corundum (Al2O3), Pd_Al, charge +1 by r2SCAN => distance from Pd to O (the 3 nearest O) 1.98 Å, stretching force constant between Pd and O (the 3 nearest O) 14.0 eV/Å², distance from Pd to O (the 4th to 6th nearest O) 1.99 Å, stretching force constant between Pd and O (the 4th to 6th nearest O) 12.4 eV/Å²